Calculated properties

amorphous HfO₂ with 6.7 OH/nm², reaction O-H* + HfCl4 → O-HfCl3* + HCl at a full inhibitor layer of butylamine (bound by BuNH2 + OH* → C4H10N* + H2O; 4.2 per nm²), at a gas pressure of 10 Pa, in a 1.19 nm² simulation cell; transition-state theory on r2SCAN+rVV10 (remark: not checked against measurements; from a constrained structure, not a true saddle; one patch of a glass that a learned potential made; the top may be a constrained point on the way into the layer; with estimated vibrations); log10(r_net / s⁻¹) per site at 150 °C, competing reactions neglected: 1.0; log10(r_net / s⁻¹) per site at 250 °C, competing reactions neglected: 0.5; log10(r_net / s⁻¹) per site at 350 °C, competing reactions neglected: 0.2
amorphous indium gallium zinc oxide with an atomic ratio of In:Ga:Zn = 2:1:1, O atom (bonded to 3 In and 1 Zn; 3.36 Å from the defect) at an O vacancy (charge +2; the missing O was bonded to 3 In and 1 Zn; nearest metals In at 2.4 Å, Zn at 2.5 Å, In at 2.6 Å, In at 2.6 Å and In at 3.4 Å); LAK on r2SCAN geometries (remark: such values missed their lab check; a learned potential made the glass); oxygen-17 quadrupolar coupling C_Q: -2.77 MHz